First-principles data

CsRbPdH₄ (No. 118)
functional: WC
remark: doubtful: it includes the strain energy of another functional's geometry
energy of mixing ΔE_mix (reference states: Cs₂PdH₄ and Rb₂PdH₄, both in space group P42/mnm): 5.019 meV per atom